According to DFT-r2SCAN, SrCa2As2 (P-3m1) (-2.4% biaxial strain in the (0001) plane) has a lowest optical phonon at the zone centre (negative if imaginary) of 98.25 cm⁻¹, a mean electronic relative permittivity of 6.379, a long-wavelength refractive index (mean over directions) of 2.526 and a birefringence (extraordinary less ordinary index) of 0.069. At the PET-OMat-S+D3(BJ) (machine-learned potential) level, CsTl2NbTe4 (I-42m) shows a volume of 38.2 Å³ per atom. According to rMS-RPBEl, calcium disulphide (No. 140) has a formation energy of -1.31 eV per atom. According to DFT-HSE06, Ti₃Nb₂Au (No. 123) (remark: doubtful: it includes the strain energy of another functional's geometry) has a formation energy of -0.09 eV per atom.